First-principles data

formula & method & remark & result \\
\hline
L-Mg2NF(001)/rhombohedral Sr2NI(0001) & r²SCAN+rVV10 with HSE06 band edges & - & hole barrier from Mg2NF into Sr2NI 1.26 eV; electron barrier from Sr2NI into Mg2NF 2.14 eV \\
half-Heusler HoAuSn(110)/trigonal SiO2(01-11) & r²SCAN+rVV10 with HSE06 band edges & 4f levels left out & hole barrier from HoAuSn into SiO2 5.14 eV; electron barrier from SiO2 into HoAuSn -2.69 eV \\
tetragonal CuInSe2(101)/tetragonal AgGaSe2(101) & r²SCAN+rVV10 with HSE06 band edges & - & hole barrier from CuInSe2 into AgGaSe2 0.338 eV; electron barrier from AgGaSe2 into CuInSe2 -0.309 eV \\
Pm-3m Ca3SnO(110) on F-43m BeTe(110) & r²SCAN+rVV10 with HSE06 band edges & - & hole barrier from Ca3SnO into BeTe 1.47 eV; electron barrier from BeTe into Ca3SnO -0.676 eV \\
rock-salt CdO(100)/cubic SrTiO3(100) & r²SCAN+rVV10 with HSE06 band edges & - & hole barrier from CdO into SrTiO3 0.00128 eV; electron barrier from SrTiO3 into CdO -2.46 eV \\
orthorhombic CaB2O4(101)/cubic SrSe(100) & r²SCAN+rVV10 with HSE06 band edges & - & hole barrier from CaB2O4 into SrSe -3.47 eV; electron barrier from SrSe into CaB2O4 0.811 eV \\
benitoite-type BaTiSi3O9(0001)/cubic K2O(111) & r²SCAN+rVV10 with HSE06 band edges & - & hole barrier from BaTiSi3O9 into K2O -3.61 eV; electron barrier from K2O into BaTiSi3O9 -1.76 eV \\
γ-Sr2GeSe4(100)/orthorhombic PtO2(010) & r²SCAN+rVV10 with HSE06 band edges & - & hole barrier from Sr2GeSe4 into PtO2 0.683 eV; electron barrier from PtO2 into Sr2GeSe4 1.20 eV \\